| Compound | Space group | System | Theory | Result |
|---|---|---|---|---|
| Pd₃Se | Cmcm, no. 63 | - | r2SCAN meta-GGA | ΔE_f -0.19 eV/atom |
| Ba2PbGe2O7 | P-1 | (001) surface | r2SCAN+rVV10 | VBM depth below vacuum 5.40 eV |
| YSc₅ZrC₄Sb₂HF | R3m, no. 160 | - | r2SCAN meta-GGA | calculated bandgap 0.00 eV |
| AgAuInGaO4 | P21/m | - | HSE06 hybrid DFT | calculated bandgap 1.34 eV |